First-principles data

| Crystal | Symmetry | Functional | Density ρ [g/cm³] | Decomposition energy (negative if stable) [meV/atom] | Cohesive energy [eV atom⁻¹] | Density of states at the Fermi level [per eV per atom] |
|---|---|---|---|---|---|---|
| orthorhombic Zr4BN | Imma, #74 | r2SCAN | 6.12 | 51 | 6.53 | 0.34 |